DFT-PBEsol run on BaRu2Sb2 (space group I4/mmm) finished: net moment = 0.00 μB/atom